With HSE (32% exact exchange), we obtain for Al₃₆Ga₁₀In₂N₄₈ doped with sulfur an energy over the unstrained binaries of 31 meV per cation.

Calculations on Ge in Al18Ga28In2N48 with HSE (32% exact exchange) yield an energy over the unstrained binaries of 29 meV per cation.

With HSE (32% exact exchange), we obtain for O-doped Al₄₈N₄₈ under −1% strain an energy over the unstrained binaries of 14 meV per cation.

With HSE (32% exact exchange), we obtain for Al₃₂Ga₁₁In₅N₄₈ doped with selenium an energy over the unstrained binaries of 58 meV per cation.

With HSE (32% exact exchange), we obtain for Se-doped Al₃₉Ga₉N₄₈ under +0.5% strain an energy over the unstrained binaries of 4 meV per cation.

Calculations on Sn in Al27Ga21N48 with HSE (32% exact exchange) yield an energy over the unstrained binaries of 11 meV per cation.